[binary-encounter-Bethe (BEB) theory on G0W0 levels//ωB97X-D3(BJ)] gaseous Cu(nacnac)(CO), name: carbonyl(N,N'-dimethyl-2,4-pentanediiminato)copper (remark: not checked against measurements): peak total electron-impact ionization cross section = 30.1 Å², electron energy at the peak of the ionization cross section = 83 eV
[r²SCAN + harmonic transition-state theory] NiSi (space group Pnma), interstitial O diffusion, in the fastest direction, along [010], under 1 bar each of H2O and H2, as if the solution stayed dilute and no compound formed (remark: not checked against measurements): log10 of the permeability in atoms/(m s) (100 °C) = -18.0, log10 of the permeability in atoms/(m s) (400 °C) = -1.0, log10 of the permeability in atoms/(m s) (800 °C) = 7.0